formula, symmetry, system, theory, remark, result
orthorhombic MgCuP, Pnma, sheared by +4.5% between the [100] and [001] axes, PET-MAD-S 1.6 (machine-learned potential), -, energy relative to the unstrained cell 4.794 meV/atom; shear stress 2.339 GPa
tetragonal CsSnI2Br, P4/mmm, +2.4% biaxial strain parallel to (001), DFT (PBE), doubtful, energy relative to the unstrained cell 6.213 meV/atom